crystal  space group  case  method  result
trigonal VMo3Se6Te2  P3m1, No. 156  -  r²SCAN+D3(BJ)  V/N 21.6 Å³ per atom
orthorhombic RhCu2Al4  Cmmm, No. 65  under biaxial strain of -1% in the (001) plane  r2SCAN meta-GGA  calculated electronic band gap 0.00 eV
BaAl2Zr2O8  P-3  -  SevenNet-l3i5 (machine-learned potential)  min. optical phonon freq. at Γ (imag. as negative) 66.30 cm-1
monoclinic Ag2CdGeSe3Te  Cm, No. 8  +1% [100] uniaxial strain  HSE06 hybrid DFT  a-axis length 8.667 Å; lattice parameter b 8.419 Å; cell length c 7.485 Å; D_calc 5.658 g/cc; average distance from each atom to its closest neighbor 2.517 Å; shortest bond length from Ag to its first coordination sphere 2.652 Å
monoclinic HfPt2Se6  C2/m, No. 12  -  HSE12s  calculated minimum vertical band gap 1.459 eV
orthorhombic sodium thioarsenate  Pmn21, No. 31  -  PET-MAD-S 1.6 (machine-learned potential)  modulus of rigidity (Hill average) 5.44 GPa; Hill-averaged Young's modulus 15.23 GPa; VRH Poisson's ratio 0.401; polycrystalline P-wave velocity 3.957 km/s; polycrystalline transverse sound velocity 1.612 km/s; Debye temperature from elastic wave velocities 181.1 K
tetragonal SrInAlSe4  P4/nbm, No. 125  -  HSE06 hybrid DFT  calculated electronic band gap 2.50 eV
SbGa3N4  Cm  -  PET-OMat-S (machine-learned potential)  formation energy -0.03 eV atom⁻¹